Computed values

C26H16N6 (P-1) was studied in r2SCAN+rVV10, where its mean Bader charge (C) equals 0.23 e, its mean Bader charge (H) equals 0.09 e and its mean Bader charge (N) equals -1.26 e. Within DFT (r2SCAN), Cu₄SrAs₃ (P4/mmm, No. 123) is found to have a mean Bader basin volume (Sr) of 17.7 Å³, a mean Bader basin volume (Cu) of 13.8 Å³ and a mean Bader basin volume (As) of 21.8 Å³.